Simulation summary

tetragonal Sc<sub>4</sub>In (I4/m) / r2SCAN meta-GGA / ρλ along the worst axis 26.7 ×10⁻¹⁶ Ω m² / current spin polarization 2 %
BaPd3In2 (P6/mmm) / r2SCAN meta-GGA / ρλ along the worst axis 60.3 ×10⁻¹⁶ Ω m²
trigonal discandium carbide (Sc<sub>2</sub>C) (P-3m1) / r2SCAN meta-GGA / ρλ along the worst axis 55.4 ×10⁻¹⁶ Ω m²
Gd2Mg3Ni2 (Cmmm) / r2SCAN meta-GGA / ρλ along the worst axis 26.0 ×10⁻¹⁶ Ω m²
tetragonal La<sub>2</sub>IrGa<sub>12</sub> (P4/nbm) / r2SCAN meta-GGA / ρλ along the worst axis 67.5 ×10⁻¹⁶ Ω m²
tetragonal ZrPd<sub>9</sub>Bi<sub>2</sub> (P4/mmm) / r2SCAN meta-GGA / ρλ along the worst axis 27.5 ×10⁻¹⁶ Ω m²
orthorhombic Sc<sub>4</sub>IrPt<sub>3</sub> (Pmmm) / r2SCAN meta-GGA / ρλ along the worst axis 11.4 ×10⁻¹⁶ Ω m²
tetragonal Pt<sub>2</sub>AgIn (P4/mmm) / r2SCAN meta-GGA / ρλ along the worst axis 21.4 ×10⁻¹⁶ Ω m²
orthorhombic PtAuZn (Amm2) / r2SCAN meta-GGA / ρλ along the worst axis 22.8 ×10⁻¹⁶ Ω m²
monoclinic Y<sub>5</sub>Te<sub>6</sub> (C2/m) / r2SCAN+rVV10 / ρλ along the worst axis 26.3 ×10⁻¹⁶ Ω m²
Sr-Pd-Zn-Ga compound Sr2PdZnGa2 (Ibam, no. 72) / r2SCAN meta-GGA / ρλ along the worst axis 39.3 ×10⁻¹⁶ Ω m²
monoclinic BaHfZnAs<sub>3</sub> (P2<sub>1</sub>/m) / r2SCAN+rVV10 / ρλ along the worst axis 98.3 ×10⁻¹⁶ Ω m²
tetragonal MgTi<sub>2</sub>Pd<sub>3</sub> (P4/mmm) / r2SCAN meta-GGA / ρλ along the worst axis 13.5 ×10⁻¹⁶ Ω m²
tetragonal MgNi<sub>4</sub>Ga<sub>8</sub> (I4/mmm) / r2SCAN meta-GGA / ρλ along the worst axis 17.6 ×10⁻¹⁶ Ω m²
hexagonal Mg<sub>2</sub>Ni<sub>3</sub>In<sub>3</sub> (P6<sub>3</sub>/mcm) / r2SCAN meta-GGA / ρλ along the worst axis 21.9 ×10⁻¹⁶ Ω m²
rhombohedral NiAuTe<sub>2</sub> (R-3m) / r2SCAN+rVV10 / ρλ along the worst axis 281 ×10⁻¹⁶ Ω m²